DFT results

Formula & Case & Theory & Remark & ¹⁷O NMR quadrupolar coupling parameter C_Q [MHz] \\
\hline
amorphous In-Ga-Zn oxide (In:Ga:Zn = 1:3:2) & O atom (bonded to 2 Ga and 1 Zn; 2.89 Å from the defect) at an O vacancy with one H 3.8 Å away (charge -1; as H on metal; the missing O was bonded to 3 Ga; the metals nearest to the vacant site are Ga at 1.4 Å, In at 2.1 Å, Zn at 2.4 Å, Ga at 3.3 Å and Ga at 3.4 Å) & LAK on r2SCAN geometries & such values missed their lab check; a learned potential made the glass; metals trap two of the electrons, and in HSE06 such forms are almost never as stable as charge +1 & 4.71 \\